Simulation summary

| Crystal | Space group | Case | Theory | Remark | Result |
|---|---|---|---|---|---|
| Hg2SSe | P3m1 | -1.2% biaxial strain in the (0001) plane | PET-MAD-S 1.6 (machine-learned potential) | - | min. optical phonon freq. at Γ (imag. as negative) 22.07 cm⁻¹ |
| LaNi2BiSi | #107 | - | RPBE | - | near-Fermi-level density of states (DOS, window half-width ≈ 0.2 eV) 0.612 states/eV per atom |
| NaMnCl4 | #65 | - | PW91 | doubtful: it includes the strain energy of another functional's geometry | E_form -1.3 eV atom⁻¹ |
| Si3Sn | P-4m2 | - | GFN1-xTB (tight binding) | - | B0 80 GPa |